Calculated properties

Task: estimate the r2SCAN+rVV10 result for RbPbPS4 in P2_12_12_1 (300 K).
Answer: cubic-to-harmonic force ratio in percent at classical thermal displacements 18, percent of heat-carrying phonon scattering due to four-phonon processes 16 and coherence contribution to lattice thermal conductivity in percent 37

Task: estimate the r2SCAN+rVV10 result for TeSe2 in P2_1 (300 K).
Answer: cubic-to-harmonic force ratio in percent at classical thermal displacements 21, percent of heat-carrying phonon scattering due to four-phonon processes 10 and coherence contribution to lattice thermal conductivity in percent 5